Within LDA, Sc2S2Se (I-4m2) is found to have a lattice constant a of 3.774 Å, a lattice constant c of 16.01 Å, a density of 3.394 g/cm³ and a mean distance to the nearest neighbour of 2.476 Å.